| Formula | Space group | Theory | Energy of mixing from Cd6S5Se and Hg6S5Se in the R3m structure [meV/atom] |
|---|---|---|---|
| monoclinic Hg₉Cd₃S₁₀Se₂ | Pm, monoclinic | DFT (PBEsol) | 1.032 |